WPt in P4/mmm was studied in PBE, where its V/N equals 15.6 Å³/atom.